First-principles data

Q: What does LDA give for PdAg [Pmmn]?
A: The mean atomic volume is 15.0 Å³ per atom.